Computed values

When NiAs-type AuSn is calculated with RPBE (remark: not checked against measurements), the total Fermi surface area, summed over both spins is 26.5 Å⁻², the mean Fermi velocity v_F is 11.7 ×10⁵ m/s and the Fermi-level DOS per atom is 0.358 states/(eV atom).
We ran r²SCAN on L12 Al3Zr (Pm-3m) (remark: not checked against measurements) and found that its total Fermi surface area, summed over both spins is 31.5 Å⁻², its mean Fermi velocity v_F is 9.21 ×10⁵ m/s and its Fermi-level DOS per atom is 0.402 states/(eV atom).
When Ti3B4 (Immm) is calculated with TASK (remark: not checked against measurements), the total Fermi surface area, summed over both spins is 21.8 Å⁻², the mean Fermi velocity v_F is 5.06 ×10⁵ m/s and the Fermi-level DOS per atom is 0.280 states/(eV atom).
When Sc2RuIn (P4/mmm) is calculated with r²SCAN (remark: not checked against measurements), the total Fermi surface area, summed over both spins is 16.9 Å⁻², the mean Fermi velocity v_F is 6.93 ×10⁵ m/s and the Fermi-level DOS per atom is 0.307 states/(eV atom).